Simulation summary

According to HSE06 ΔSCF on r2SCAN+rVV10 geometries, a surface F atom (bonded to Al of the adsorbate; 1.0 Å below the adsorbate-free surface's top heavy atom) beside reacted AlEt3 (split into C4H10AlF (with F from the slab, on F) and C2H5 (on Si)) on Si(100)-(2×1), with one F on each dimer atom (coverage 0.85 per nm²) (remark: its lab check passed, but had no case like this; other products may be lower) has a F 1s BE (vs. E_vac of the adsorbate-free surface, one-point calibration to experiment) of 690.63 eV. At the PBEsol on r2SCAN+rVV10 geometries level, a shorted capacitor of wurtzite GaN (0001) between V-ended VN(111) electrodes (8 cation planes thick, rock-salt VN strained to fit the film, single domain) (remark: the same calculation in HSE06 missed its lab check; an interface reacted; carriers spilled into the film in r2SCAN+rVV10, so barriers and fields reflect a pinned band edge, not the interface; in GaN, electron barriers came out too high and hole barriers too low) shows a Φ_n (P pointing away from the interface) of -0.81 eV, an E_C − E_F at the interface that the polarisation points towards of 1.19 eV, a hole barrier height for polarization directed away from the interface of 2.67 eV and a hole Schottky barrier height with polarization pointing toward the interface of 0.68 eV. At the harmonic transition-state theory on r2SCAN+rVV10//rev-vdW-DF2 level, the reaction Rh(EtCp)(cod)* → Rh(EtCp)* + cod* on Rh(211) precovered with 11.2 H per nm² (1.78 nm² cell, cod: 1,5-cyclooctadiene) (remark: the same calculation in rev-vdW-DF2 missed its lab check on clean surfaces' barriers; an adsorbate's ring lies on the surface, and has nearly left its metal; the barrier may be too high, as the path starts above the reactants' lowest state; a lower path, on which other bonds change too, may exist; DFT didn't follow the whole path; the slab's lower magnetic state isn't used; may be too fast, as any rise to the separated fragments isn't counted) shows a log10 of the forward rate coefficient in s⁻¹ at 200 °C of -2.4, a log10 of the forward rate coefficient in s⁻¹ at 300 °C of 0.3 and a log10 of the forward rate coefficient in s⁻¹ at 400 °C of 2.2. At the harmonic transition-state theory on RPBE//rev-vdW-DF2 level, the dissociation step Al(CH₃CH(CH₂)CH₃)3Cl(ad) → Al(CH₃CH(CH₂)CH₃)3(ad) + Cl(ad) on the Al/Ru-terminated RuAl(110) slab (remark: the barrier may be too low, as DFT didn't follow the whole path) shows a log10 of the forward rate coefficient in s⁻¹ at 200 °C of 6.1, a log10 of the forward rate coefficient in s⁻¹ at 300 °C of 7.3, a log10 of the forward rate coefficient in s⁻¹ at 400 °C of 8.2 and a common logarithm of the rate constant of the back reaction in s⁻¹ per site, at 300 °C and unit coverages of 3.1. At the r2SCAN meta-GGA level, F substituting for O at the (100) twin boundary in monoclinic HfO2 (substituting for O 2.2 Å from the boundary plane, charge +1, one solute atom per 1.10 nm²) (remark: not checked against measurements; no finite-size charge correction) shows a segregation energy from substitutional solution in the HfO₂ bulk (negative when the solute is bound) of -0.02 eV. At the rev-vdW-DF2 level, Si₂H₆* dissociation to 2 SiH₃* on the Si-terminated (112) surface of tetragonal MoSi₂ with 19.4 Mo adatoms per nm² (1.24 nm² cell) (remark: not checked against measurements; the surface itself rearranges; the layer rearranges into a lower form than its reference; an adsorbed state may be short-lived; it may split as it lands) shows a reaction energy with each species adsorbed separately of -1.94 eV. According to r2SCAN+rVV10, Ti-doped Pbcn HfO₂ (6.25 cat.% Ti) (clamped to the polar phase's (001) plane at +1% biaxial strain, in its own lowest orientation, one quasi-random Hf30Ti2O64 cell) has a mean Bader charge on Ti atoms of 2.38 e, a mean Bader charge on Hf atoms of 2.75 e and a mean Bader charge on O atoms of -1.36 e. According to r2SCAN + one-dimensional multiphonon theory with HSE06 coupling, the point defect As_O in monoclinic ZrO₂ (on the O site with 3 Zr neighbours at a mean 2.09 Å, net spin 0 μB at charge +1 and 1 μB at charge 0, in a metastable form at charge +1) (remark: it has rearranged away from the named sites; a lower electronic state was found; one charge is never the lowest (negative U); the carrier changes its orbital on the way; the host also self-traps holes; such values missed their lab check badly, and real capture can be far faster) has a hole capture cross section by direct multiphonon emission at 300 K for the defect in charge state 0 of 8.3e-21 cm². At the level of a mean-field microkinetic model on r2SCAN+rVV10//rev-vdW-DF2 (worse than guessing on published processes), thermal ALD of CuAl2 on Al/Cu-terminated θ-CuAl2(101) from [CuI]3, then AlH(CH3)2 (doses: 10 Pa for 2 s then 100 Pa for 10 s, with 5 s purges) (remark: this model missed its lab check; growth may be false or begin too cold, as the functionals may put it too far downhill; growth from the precursor alone may be false; saturation is unsure, as dense layers rebuild the surface; unlimited, CVD-like growth from an endless supply of gas, off the film's composition, with solid C favoured; the co-reactant alone keeps depositing its own metal) shows a net Al growth per cycle at 300 °C of 1.2e+06 atoms/nm², a net Cu growth per cycle at 300 °C of 85000 atoms/nm², a net Al growth per cycle at 400 °C of 3.5e+06 atoms/nm² and a net Cu growth per cycle at 400 °C of 240000 atoms/nm². At the r2SCAN meta-GGA level, a B_Al-B_Al pair in AlN (charge +1, C1 symmetry, local vibrational mode: the highest of 2) shows a Δω_harm (¹¹B → ¹⁰B, both defect B atoms) of 28.9 cm-1. At the level of a collision-limit estimate on ωB97M(2)//PBE0-D3(BJ), the gas-phase reaction [Be(OMe)2]2 → 2 Be(OMe)2 (remark: not checked against measurements) shows a log10 k_∞ (s⁻¹), upper bound, 200 °C of -4.6, a log10 k_∞ (s⁻¹), upper bound, 300 °C of -0.1 and a log10 k_∞ (s⁻¹), upper bound, 400 °C of 3.0. According to RPBE//r2SCAN+rVV10, the removal of one surface atom as GeBr(g) on Ge(100)-(2×1):H (one H on each dimer atom) with 6.3 H per nm² replaced by Br (1.28 nm² cell) (remark: not checked against measurements; an upper bound) has an E_rem, lowest value among the sites found, any ligands sourced from the surface of 3.20 eV. According to HSE06 hybrid DFT, a V_Si-V_C pair in 4H-SiC (P6₃mc, no. 186) (in its lowest form at each charge) (remark: the spin is unsure; not checked against measurements) has a variation in defect formation energy with Fermi level at the top of the valence band, charge state +1, isotropic volume change of -1.5% of 0 meV, a variation in defect formation energy with Fermi level at the top of the valence band, charge state +1, isotropic volume change of +1.5% of -21 meV, a strain-induced shift in formation energy under -2% in-plane biaxial strain on (001), q = +1, E_F = E_VBM of -245 meV, a strain-induced shift in formation energy under +2% in-plane biaxial strain on (001), q = +1, E_F = E_VBM of 78 meV, a formation energy at -1% strain under [100] uniaxial stress relative to the unstrained crystal, charge state +1, energetically most favourable orientation, Fermi level at the valence band maximum of 7 meV and a formation energy at +1% strain under [100] uniaxial stress relative to the unstrained crystal, charge state +1, energetically most favourable orientation, Fermi level at the valence band maximum of 29 meV. According to PBEsol on HSE06 geometries, vanadium (V, which isn't a vacancy) on Si's site in Si2N2O (Cmc21) (charge -2, spin 3/2, about C1 symmetry, nucleus: Si with 1 O at 1.65 Å and 3 N at 1.65 to 1.76 Å, 2.99 Å from the atom with the most spin) has an integrated spin magnetization in the atom's Voronoi volume of 0.028 electrons. According to rev-vdW-DF2, an ordered monolayer of the carboxylic acid C7HF5O2 (R-COOH → RCOO* + H*, R = pentafluorophenyl, H* on a surface anion) on pristine (001) facet of monoclinic-phase WO₃ (3.69 molecules per nm², 2 per cell) (remark: not checked against measurements; protons moved, so the layer isn't quite the equation's product) has an energy change per molecule on reaction of the gas with the uncoated surface (negative if energy is released) of -1.44 eV and a ΔE_rxn per unit area (vs uncoated surface + gas, negative if exothermic) of -5.3 eV/nm². At the RPBE//r2SCAN+rVV10 level, the removal of one surface atom as Ti(g) on rearranged bare-surface C54-TiSi₂(001) with 23.0 F atoms per nm² adsorbed (1.57 nm² cell) (remark: not checked against measurements; a rebuilt layer, which a real surface needn't reach; an upper bound; r2SCAN+rVV10's magnetism here may be an artefact) shows an E_rem, lowest value among the sites found, any ligands sourced from the surface of 6.24 eV. According to rev-vdW-DF2 on r2SCAN+rVV10 geometries, the reaction La-O + H2 → La-H + H-O of one molecule with one La-O bond in La₂Si₂O₇ in non-crystalline form (at one 2.36 Å bond picked for a low transition state and for a low product, with the attacked La bonded to 7 O, and the leaving O to 3 La at angles of 109° and 110° to the bond) (remark: the same calculation in r2SCAN+rVV10 missed its lab check on reaction energies; a learned potential made the glass; other bonds change too; the search is unsure in glasses with a metal; the attacked bond doesn't fully break) has a Δ_rE relative to the infinitely separated molecule and glass, negative if exoergic of -0.13 eV. At the RPBE//r2SCAN+rVV10 level, the reaction O-H* + O-AlMe2* → (O)2AlMe* + CH4 (later ligand exchange; following O-H* + AlMe3 → O-AlMe2* + CH4; the grafted Al is bonded to one O and one OH of the surface) on hydroxylated hexagonal La₂O₃(0001) surface with 10.0 OH/nm² (1.20 nm² cell) (remark: r2SCAN+rVV10 missed its lab check on barriers; may be largely strain; other bonds change too) shows an activation energy E_a of 1.36 eV and a reverse activation barrier measured from the adsorbed final state of 1.68 eV. According to rev-vdW-DF2, the band of the umbrella of CH3 bonded to N (2 modes per cell) at the reacting site before the step O-H* + (O)2Hf(C5H5)(NMe2)* → (O)3Hf(C5H5)* + HNMe2 (earlier: HfCp(NMe2)3 binds at O-H and loses NMe2 as HNMe2, then the grafted group loses NMe2 as HNMe2 to another O-H) on amorphous SiO₂ surface model (OH coverage = 4.1 nm⁻²) (1.5 nm² cell) (remark: such values missed their lab check in r2SCAN+rVV10; one small patch, and a learned potential made the glass) has an intensity-weighted ⟨ν̃_harm⟩ of 1404 cm-1. According to PW6B95-D3(BJ)//ωB97X-D3(BJ), the reactant complex of the gas-phase oxidative addition Cu(acac) + NH3 → CuH(acac)(NH2) (singlet; acac: acetylacetonate) (remark: not checked against measurements) has a H(298 K) − ΣH(free reactants, 298 K) of -105.5 kJ mol⁻¹. According to ωB97X-D3(BJ), the gas-phase oxidative addition CuCp + HI → CuHCpI (remark: a species has a lower, rearranged form; a species is a high-lying triplet, not what would really form) has an entropy change of the reaction at 298 K and 1 bar of -89.8 J/(mol K) and a ΔZPE of reaction of -2.7 kJ mol⁻¹. At the r2SCAN meta-GGA level, one N atom replacing one O atom in amorphous Ga-Zn oxide (Ga:Zn atomic ratio 5:1) (at an O site originally bonded to Ga at 1.84 Å, Ga at 1.86 Å, Ga at 2.01 Å) (remark: a learned potential made the glass; not checked against measurements, and a related check on crystals missed; a single hole may be bound too weakly; one site in one model; may include the glass's own relaxation) shows an E_CBM - E(0/-) of 0.84 eV and an E(0/-) - E_VBM of 1.56 eV. At the r2SCAN meta-GGA level, a Ga atom (bonded to 4 O; 3.95 Å from the defect) at an O vacancy holding one H (charge +1; as H on metal; the missing O was bonded to 2 Ga and 1 Zn; nearest metals Ga at 1.7 Å, Ga at 2.2 Å, Zn at 2.7 Å, Ga at 2.9 Å and Ga at 3.5 Å) in amorphous phase of In-Ga-Zn-O with 1:4:1 cation stoichiometry (remark: not checked against measurements; a learned potential made the glass; without the cell's charged background, about 0.2 eV higher per unit of positive charge; with the core hole its sign may differ) shows an initial-state Ga 1s core-level shift (CLS) from the mean Ga binding energy in the defect-free film of 0.20 eV and an initial-state ΔBE(Ga 1s) vs. the same atom without the defect of 0.01 eV. According to r2SCAN meta-GGA, a V_N-Mg_Ga pair in GaN (net spin 0 μB at charge +2 and 1 μB at charge +1) (remark: one charge is never the lowest (negative U); such barriers missed their lab check, and real ones can be far lower) has a Marcus electron-capture barrier, q = +2 of 0.52 eV, an E_b,p (classical, CC diagram, q = +1 before capture) of 0.11 eV and an activation barrier for capture of a hole at charge +1, Marcus model of 0.11 eV. According to HSE06 hybrid DFT, a Si atom (bonded to 2 Si at 2.33 to 2.34 Å, 1 Al at 2.37 Å and 1 Ge at 2.44 Å; bonded to the added Al; 1.7 Å into the Si0.75Ge0.25 from the Si0.75Ge0.25/SiO2 interface at the channel's upper face) at a Si dangling bond (backed by one Ge, one O and one Si) with Al in place of the Si (charge 0; 0.7 Å into the Si0.75Ge0.25 from the Si0.75Ge0.25/SiO2 interface at the channel's upper face) in a stack of HfO2/SiO2 on Si0.75Ge0.25(001) strained to Si (remark: one small model of the interface; the alloy is an ordered stand-in) has an IAO atomic charge of silicon in the electronic ground state of -0.25 e. At the HSE06 hybrid DFT level, As substituting for Al near the interface of Al₂O₃ with the cation-terminated In₀.₅Ga₀.₅As(001) surface (1.5 Å into the amorphous Al2O3 from interface 1, the upper cation-terminated (001) face of In0.5Ga0.5As against Al2O3, at a site bonded to 4 O) (remark: one site in one model) shows a net spin moment, q = -2 of 0.00 μB, a nearest-neighbour distance of the As atom (As–O), q = -2 of 1.733 Å and an IAO charge of the As atom, charge state -2 of 1.28 e. At the GGA-PBEsol level, HfO₂ (polar orthorhombic, No. 29) doped with Si and Sn on 6.25% and 6.25% of the cation sites respectively (stress-free, one quasi-random Hf28Si2Sn2O64 cell, lowest unconstrained path found for polarization reversal in 32 formula units) (remark: not checked against measurements; the polar phase is strongly distorted; the path passes a structure below both polar states; the saddle is unconfirmed) shows a ferroelectric switching barrier of 15.5 meV per formula unit. According to r2SCAN meta-GGA, an O atom (neighbours Ga at 1.80 Å (which has 4 O), In at 2.07 Å (4 O), Ga at 2.21 Å (4 O); 2.54 Å from the defect) at an O vacancy holding two H (charge 0; as two H on metals; the missing O was bonded to 2 In and 1 Ga; nearest metals Ga at 1.9 Å, Ga at 2.7 Å, In at 2.9 Å, Ga at 3.2 Å and In at 3.3 Å) in amorphous In-Ga oxide (In:Ga = 1:2) (remark: such values missed their lab check; a learned potential made the glass) has a ¹⁷O quadrupole coupling C_Q (eQV_zz/h) of -4.43 MHz and a η_Q of 0.82. According to DD-r2SCAN, the point defect Ir_Ti in tetragonal SrTiO₃ (I4/mcm, no. 140) (net spin 3 μB at charge +2 and 2 μB at charge +1) (remark: depends on the cell's size; may include a distortion of the host itself) has an E(2+/+) - E_VBM of 1.49 eV and an E_CBM - E(2+/+) of 2.26 eV. According to RPBE-D3//r2SCAN+rVV10, MoF6 adsorbed on bare bixbyite Y2O3(111) (coverage 0.52 per nm², intact) (remark: not checked against measurements; at best metastable, as a reacted form is lower in r2SCAN+rVV10) has a ΔE_ads (negative means binding) of -2.64 eV. According to r2SCAN meta-GGA, Cd impurity in HfC (Fm-3m, no. 225) (rich limits set by the pure elements or spontaneous vacancies, ignoring other compounds) (remark: this method missed its lab check) has an activation energy for C-vacancy-mediated diffusion at equilibrium under Hf-rich conditions, referenced to the most stable site of 3.73 eV and an equilibrium activation energy for diffusion by the C vacancy mechanism, relative to its most stable site (C-rich limit) of 6.30 eV. At the RPBE on r2SCAN geometries level, Pt migration by the vacancy mechanism in Ni2Al3 (P-3m1) (on Ni's site, paired with a vacancy of Ni) (remark: the same calculation in r2SCAN missed its lab check) shows a Q at fixed vacancy concentration of 2.38 eV.